compound & space group & method & remark & energy of mixing ΔE_mix (reference states: Bi2O2S and Sc2O2S, both in space group I4/mmm) [meV/atom] \\
\hline
BiSc3O4S2 & Amm2 & DFT (PBEsol) & doubtful: the cell and its end members may not have kept one structure & 33.89 \\